Simulation summary

The band of the bend of SiH bonded to two Si (mixed with the bend of H bonded to two Si; the lower in wavenumber of 2 such; one mode per cell) at the reacting site after the step Cl* + H* → HCl(g) (with both atoms from the first of two neighbouring top atoms that aren't dimerised (SiH-Cl and SiH-H); each site atom also has an outer H) on otherwise H-terminated Si(001)-2×1 (2.4 nm² surface cell) was studied in DFT (PBEsol) (remark: the product may have lower forms), where its ν̃_harm equals 493 1/cm.
A C–F defect pair (C<sub>Si</sub>–F<sub>O</sub>) in quartz (SiO<sub>2</sub>) (space group No. 154) (charge -1, C1 symmetry, local vibrational mode: the highest of 3, in a phonon gap) was studied in RPBE at r2SCAN's lattice (remark: its lab check passed, but had no case like this), where its ν<sub>harm</sub> equals 954 1/cm.